At the HSE level, a hafnium–fluorine defect pair (Hf_Al–F_O) in α-Al₂O₃ (R3̄c) (charge +1, spin 1/2, about C1 symmetry, nucleus: Al with 6 O at 1.84 to 2.00 Å, 3.61 Å from the atom with the most spin) (remark: the isotropic part lacks core polarization) shows a ²⁷Al isotropic hyperfine coupling constant of 17.7 MHz and a ²⁷Al dipolar hyperfine coupling b (A∥ = a_iso + 2b) of 0.97 MHz.